According to EAM (force field), the (100) surface of gamma′-Cu$_3$Al (8.5 Å film) has a surface energy per unit area of 1.17 J/m^2.